Calculated properties

Formula; Space group; Method; Remark; Density of states within about 0.2 eV of the Fermi level [states/eV per atom]
cubic TaNiF6; No. 225; DFT (PBEsol); doubtful: two programs disagree under PBEsol; 0.977